Simulation summary

HSE06 ΔSCF on r²SCAN+rVV10 geometries run on hydroxylated monoclinic ZrO2(-111), with 4.5 bridging OH per nm², surface Zr atom (bonded to 6 O, and to O of the adsorbate; 1.6 Å below the adsorbate-free surface's top heavy atom) beside the adsorbed product of the step O-Hf(C5H5)(NMe2)2* + H2O → O-Hf(C5H5)(NMe2)(OH)* + HNMe2 (earlier: HfCp(NMe2)3 binds at O-H and loses NMe2 as HNMe2), coverage 0.75 per nm² (remark: its lab check passed, but had no case like this; the product may have lower forms; less sure for a transition metal in a compound) finished: Zr 3d5/2 relative binding energy (substrate line set to zero) = 0.01 eV